Simulation summary

1. zirconium nitride [Fm-3m, No. 225], Be diffusing interstitially: DFT-r2SCAN (remark: not checked against measurements) 3D migration barrier 1.24 eV, formation energy of the highest transition state for Be migration, referenced to bulk Be 6.00 eV
2. RuAl [Pm-3m], Cr migration by the vacancy mechanism, on Ru's site, paired with a vacancy of Ru: RPBE on r2SCAN geometries (remark: not checked against measurements; an upper bound; activation energies built on it missed their lab check) 3D migration barrier 2.04 eV, peak energy of the highest impurity–vacancy exchange step, measured from the most strongly bound impurity–vacancy pair 1.85 eV
3. amorphous oxide with a metal composition of In:Ga:Zn = 1:1:4, In atom (with a share of the trapped electrons; neighbours O at 2.05, 2.13, 2.18 and 2.19 Å; nearest metal Zn at 2.84 Å; 6.68 Å from the defect) at interstitial H (charge -1; as a hydroxyl; nearest metals Zn at 2.5 Å, Zn at 2.5 Å, Zn at 2.5 Å, Zn at 2.8 Å and Ga at 3.2 Å): r2SCAN ΔSCF (remark: not checked against measurements; a learned potential made the glass; it may ionize in a larger cell; metals trap two of the electrons, and in HSE06 such forms are almost never as stable as charge +1; without the cell's charged background, about 0.2 eV higher per unit of positive charge) In 3d core-level binding energy shift relative to the In average in the defect-free film -0.45 eV
4. a-InGaO (In:Ga = 3:1), O atom (bonded to 4 In; 2.29 Å from the defect) at an O vacancy holding two H (charge +2; as one H on metal and a hydroxyl; the missing O was bonded to 3 In and 1 Ga; nearest metals In at 2.1 Å, Ga at 2.2 Å, In at 2.2 Å, In at 2.5 Å and In at 3.4 Å): DFT-r2SCAN (remark: such values missed their lab check; a learned potential made the glass; the sign means little, as η is near 1) C_Q(¹⁷O) -1.90 MHz, electric field gradient asymmetry parameter 0.99
5. polar Pca2₁ phase of HfO2 with 6.25 cat.% Ca and compensating vacancies on 3.12% of O sites, epitaxially strained to the (111) plane of the polar phase at -2% biaxial strain, in its own lowest-energy orientation, single Hf30Ca2O62 SQS: DFT-r2SCAN (remark: not checked against measurements) shortest pseudocubic lattice parameter 5.000 Å, second-longest pseudocubic lattice parameter 5.074 Å, length of the longest pseudocubic cell edge 5.211 Å
6. copper [Fm-3m, No. 225], ordered alloy with rhodium at a site fraction x = 1/16 on the copper sublattice, Cu15Rh, no net charge, symmetry Im-3m, stretched along [110], other stresses zero: DFT-r2SCAN volumetric strain at a tensile strain of 1% 0.3 %, volumetric strain at a tensile strain of 2.5% 0.7 %, volumetric strain at a tensile strain of 5% 1.3 %, volumetric strain at a tensile strain of 6.2% 1.4 %, volumetric strain at a tensile strain of 7.5% 1.5 %, volumetric strain at a tensile strain of 8.8% 1.6 %
7. Mo((CH3)3CN)(N(CH3)2)2 adsorbed on Si-terminated Mo5Si3(110): rev-vdW-DF2 maximum C-N bond length within the adsorbate 1.52 Å
8. Ge at the Ru/TiN coincidence phase boundary, (0001) plane of Ru against the N-terminated (111) plane of TiN, one solute per 1.01 nm² of interface, lattice-matched at 16:13 surface cells with a 13.9° twist, mismatch strain of 0.3% and 0.3% taken up by TiN: RPBE (remark: the same calculation in r2SCAN missed its lab check; an idealized interface, with no sites tried inside the TiN) free-surface minus interface segregation energy per solute atom (Rice-Wang, negative = embrittling), with the solute on the Ru fracture surface -1.21 eV